DFT results

When a native Si interstitial in CaSi (space group Cmcm) is calculated with PBEsol (remark: the same calculation in r2SCAN missed its lab check on diffusion in compounds; a lower path may exist), the migration barrier counted from the lowest metastable state on its path (along c) is 0.04 eV.